Calculated properties

Task: estimate the DFT (r2SCAN) result for orthorhombic W2B3 (tungsten boride) (#44) (face: (0 1 0), rich: B).
Answer: minimum surface energy among (010) terminations at the B-rich end of the chemical potential range 3.00 J/m^2 and WF of the (010) termination with the lowest surface energy at the B-rich chemical potential limit 5.52 eV